Calculated properties

Compound  Space group  Theory  RPBE-calculated adsorption energy E_ads for OH [eV]
Mg₃PtAg₂  P-3m1, No. 164  RPBE  -0.98